Y2Ag2SeSTe2 (space group Cm) / hybrid DFT (HSE06) / mixing energy relative to YAgSeTe and YAgSTe in the R-3m structure: 9.367 meV atom⁻¹